According to PBEsol, a single yttrium atom on the (0001) face of zinc (remark: the same calculation in r2SCAN+rVV10 missed its lab check on metal adatoms) has an adsorption energy referenced to the isolated gas-phase atom (negative if bound) of -3.437 eV.
According to B3LYP-D4/C-PCM, TS2 of the OH⁻-mediated Si-Si bond cleavage in water for the silicon model cluster Si(SiH3)(OH)2-SiH3 (4 further explicit waters, etchant at 1 mol/L, associative path; at this point: Si-Si breaks) has a Si-Si bond distance (bond to the leaving group) of 2.973 Å and an absolute value of the imaginary frequency of 102 cm⁻¹.
At the harmonic transition-state theory on optB88-vdW//rev-vdW-DF2 level, the CH2CHCH2* → CH2CHCH* + H* step on a θ-CuAl2(101) slab with mixed Al/Cu termination (remark: the same calculation in rev-vdW-DF2 missed its lab check on barriers) shows a log10 of the reverse rate coefficient in s⁻¹ per surface site at 300 °C, for unit coverages of the reacting species of 4.0.
According to HSE06 on r2SCAN+rVV10 geometries, scandium-doped HfO2, monoclinic P21/c polymorph, 12.5% cation-site substitution, 3.12% of O sites vacant as compensation (in-plane cell vectors of the polar phase's (001) plane scaled by +2% biaxial strain, own orientation of lowest energy, one special quasi-random Hf28Sc4O62 cell) (remark: not checked against measurements) has a calculated bandgap energy (counting any defect levels) of 5.1 eV.
At the r2SCAN+rVV10//rev-vdW-DF2 level, the reaction Hf(CpH)(NH2)* → Hf(CpH)* + NH2* on Hf/N-terminated HfN(100) (remark: this method puts whole depositions too far uphill) shows a reaction energy with each species adsorbed separately of 1.09 eV.
At the RPBE level, an fcc Cu bicrystal with substitutional Cl at its Σ5 (310)[001] symmetric tilt boundary (coverage of 1 Cl per 0.20 nm² of grain boundary, strained in tension perpendicular to the boundary at 0 K without Poisson contraction, 40-site bicrystal supercell with a smallest lateral dimension of 3.6 Å and boundaries separated by 12 Å) (remark: not checked against measurements; the boundary with Cl rearranged before its highest stress) shows a relative change in ideal tensile strength σ_max from the clean-boundary value of -53.4 %.
According to LAK on r2SCAN geometries, rutile GeO2 (P42/mnm) with Ce on 4.17% of the Ge sites (1.5×10²¹ cm⁻³) (periodic array of neutral dopants, at the undoped r2SCAN lattice, site symmetry mmm, no spin-orbit coupling) (remark: not checked against measurements; another form is close in energy, and other methods may prefer it) has an electron–dopant scattering potential (rms matrix element × cell volume) for states 0.73 Å⁻¹ apart and 1.54 eV from the band edge of 6 eV Å³.
According to CCSD(T) with measured sublimation enthalpies, the reaction Pt(MeCp)(CH3)3(g) + 26 H2O2(g) → Pt(s) + 9 CO2(g) + 34 H2O(g) has a ΔH(298 K) of reaction of -87.61 eV.
At the transition-state theory on r2SCAN+rVV10 level, the reaction Si-O + H2 → Si-H + H-O of one molecule with one Si-O bond in amorphous ZrSiO4 (at one 1.65 Å bond picked as typical, with the attacked Si bonded to 4 O, and the leaving O to 1 Si and 2 Zr at angles of 98° and 139° to the bond) (remark: not checked against measurements; a learned potential made the glass; the search is unsure in glasses with a metal; includes the molecule's move from another atom, where it may react more easily; the attacked bond doesn't fully break; no tunnelling or back reaction) shows a log₁₀ of the elementary-step rate constant in s⁻¹ once the molecule has reached the bond, at 400 °C of -4.9 and a log₁₀ of the elementary-step rate constant in s⁻¹ once the molecule has reached the bond, at 900 °C of 2.5.
At the PBE0-D3(BJ)//ωB97X-D3(BJ) level, the gas-phase dissociative ionization e⁻ + Sc(NH2)(OEt)2 → Sc(OEt)2⁺ + NH2 + 2 e⁻ (remark: not checked against measurements) shows a thermodynamic threshold energy at 0 K of 9.70 eV.
According to r2SCAN-D4//ωB97X-D3(BJ), the gas-phase ligand exchange ScCp2Cl + Si2H6 → ScHCp2 + SiH3SiH2Cl (remark: not checked against measurements) has a 298 K reaction enthalpy of 136.0 kJ/mol.
At the transition-state theory on r2SCAN+rVV10 level, an isolated Zn adatom on clean wurtzite ZnO(10-10) (remark: this method missed its lab check on barriers) shows a hopping rate per path in the second easiest direction at 25 °C of 1200 s⁻¹, a hopping rate per path in the second easiest direction at 100 °C of 100000 s⁻¹, a hopping rate per path in the second easiest direction at 250 °C of 1.7e+07 s⁻¹ and a hopping rate per path in the second easiest direction at 400 °C of 2.9e+08 s⁻¹.
At the r2SCAN+rVV10 level, ferroelectric t-PbTiO3(001) (P4mm) between (001)-oriented platinum plates with no voltage across them (17 cation planes, PbO-terminated, fcc Pt strained to the film, abrupt single-domain model, all outermost cations at the top interface replaced by Ba, P pointing away from the top interface, planes numbered from the interface P points away from) (remark: not checked against measurements) shows a DOS at the Fermi level in cation layer 13 of 6.8e-05 per eV per cation, a DOS at the Fermi level in cation layer 14 of 0.00056 per eV per cation, a DOS at the Fermi level in cation layer 15 of 0.0024 per eV per cation, a DOS at the Fermi level in cation layer 16 of 0.0094 per eV per cation and a DOS at the Fermi level in cation layer 17 of 0.10 per eV per cation.
According to DD-RSH-CAM, I on Sb's site in GaAlSb2 [P-4m2] (an ordered alloy) has a nearest-neighbor I-Al distance (charge state 0) of 2.77 Å and a displacement of I from the lattice site in charge state 0 of 0.08 Å.
At the LAK with a full core hole on r2SCAN geometries level, an O atom (neighbours Ga at 1.89 Å (which has 4 O), Zn at 1.93 Å (3 O), Ga at 1.96 Å (5 O); 2.99 Å from the defect) at an O vacancy (charge 0; the missing O was bonded to 2 Ga and 1 Zn; nearest metals Ga at 1.5 Å, Ga at 1.6 Å, Zn at 1.9 Å, Ga at 3.5 Å and Zn at 3.5 Å) in amorphous In-Ga-Zn oxide (In:Ga:Zn = 1:3:2) (1 eV broadening, energy scale calibrated to ZnO's measured peak) (remark: not checked against measurements; a learned potential made the glass) shows an O K-edge absorption cross section at the 1st of 4 peaks of 1.18 Mb, a peak absorption cross section at the oxygen K edge (2nd peak out of 4) of 0.94 Mb, an O K-edge absorption cross section at the 3rd of 4 peaks of 0.70 Mb and a peak absorption cross section σ_peak at the oxygen K edge (4th peak out of 4) of 0.40 Mb.
According to LAK on r2SCAN geometries, Ta-doped anatase TiO2 (I41/amd) with 3.12% of the Ti sites substituted (9.1×10²⁰ cm⁻³) (neutral dopants arranged periodically, fixed undoped r2SCAN cell, without spin-orbit interaction) (remark: not checked against measurements) has a relative band velocity at EF (doped/undoped, with the dopant-array band-folding correction) of 1, a spectral weight retained by the unfolded band at EF of 99 %, a tantalum admixture in the band at the Fermi energy of 1.0 % and a wavefunction weight of the undoped band on the replaced atom at kF of 3.0 %.
According to DD-RSH-CAM, a Na-for-Ga substitution in ordered Ga0.25Al0.75P [P-43m] (alloy with an ordered atomic arrangement) has a zero-phonon line (ZPL) for electron capture at q = -1 of 1.37 eV, a relaxation energy for electron capture in charge state -1 of 0.34 eV, an average phonon energy for electron capture in charge state -1 of 37 meV, a lower-bound estimate of the Huang–Rhys parameter S for electron trapping in charge state -1 of 9.2, a classical barrier for nonradiative electron capture in the -1 charge state of 0.79 eV and a free-to-bound emission peak (radiative electron capture, initial q = -1) of 1.03 eV.
According to r2SCAN+rVV10//rev-vdW-DF2, cleavage of hydrogen from surface-bound CH3C(CH3)NH, with CH3C(CH3)N and H both staying adsorbed, on NiAl(100) terminated by aluminum (remark: the same calculation in rev-vdW-DF2 missed its lab check) has an ETS − EIS, with the adsorbed reactant as initial state of 1.59 eV and an apparent activation energy relative to the gas-phase reactant of -1.09 eV.
At the RPBE on r2SCAN geometries level, vacancy-assisted Sb migration in Ti2AlC [P63/mmc] (substitutional on the Al site, paired with V_Al) (remark: the same calculation in r2SCAN missed its lab check) shows an activation energy of diffusion at a fixed vacancy concentration of 0.64 eV.
According to r2SCAN, an interfacial N dangling bond backed by three Ga, with F added, in Al2SiO5/GaN(0001) (depth 1.2 Å in the GaN, N-polar (000-1) face against Al2SiO5, interface 2) (remark: one site in one model; one charge is only metastable; a lower structure may be missing; the passivant doesn't stay bonded at the defect; the defect moves or rebonds away from this site; its depth differs with its charge; the same calculation in HSE06 missed its lab check) has a defect transition level (0/-1) above EV of GaN of -0.05 eV.
According to TASK, the C_Si point defect near the interface of SiO2 on Si3N4 (z = 1.8 Å into a-SiO2 (z = 0 at interface 2), bonding neighbors: 1 N, 3 O) (remark: one site in one model; shallow levels aren't counted; includes a wider rearrangement of the stack; its depth differs with its charge) has a stable charge state q at EF = EV (amorphous Si3N4) of 0.00 e and a defect charge state with the Fermi level at the conduction band edge of amorphous Si3N4 of -2 e.
At the r2SCAN ΔSCF level, a defect pair of a Be-for-Al substitution and a Ti-for-Al substitution in wurtzite AlN [P63mc] (charge 0, atom: Be with 4 N at 1.80 to 1.93 Å, part of the defect) (remark: such values missed their lab check, which had only other elements) shows a Be 1s binding energy minus that of beryllium substituting for aluminum in charge state -1 of 0.68 eV.
At the transition-state theory with Eckart tunneling on ωB97M-V//ωB97X-D3(BJ) level, the reaction of SiCl2F2 with HF to form SiClF3 and HCl in the gas phase (remark: this method missed its lab check on rates) shows a log10 of the high-pressure-limit rate constant (cm³ molecule⁻¹ s⁻¹) at 100 °C of -27.5, a log10 of the high-pressure-limit rate constant (cm³ molecule⁻¹ s⁻¹) at 200 °C of -24.5, a log10 of the high-pressure-limit rate constant (cm³ molecule⁻¹ s⁻¹) at 300 °C of -22.4 and a log10 of the high-pressure-limit rate constant (cm³ molecule⁻¹ s⁻¹) at 400 °C of -21.0.
According to HSE06, a Pb-for-Hf substitution in monoclinic HfO2 [P21/c] (charge -1, spin 1/2, about C1 symmetry, nucleus: O with 2 Hf at 1.99 to 2.08 Å and 1 Pb at 2.16 Å, 2.16 Å from the atom with the most spin) (remark: this charge is never the stable one) has an isotropic part of the ¹⁷O hyperfine tensor of -61.7 MHz, an axial component of the ¹⁷O hyperfine tensor, (A∥ − A_iso)/2 of -16.4 MHz, a ¹⁷O NQCC of -1.97 MHz, a quadrupolar asymmetry parameter ηQ of 0.52, an atomic spin population (Voronoi partitioning) of 0.097 electrons and a PAW-sphere s spin population of the atom of 0.008 electrons.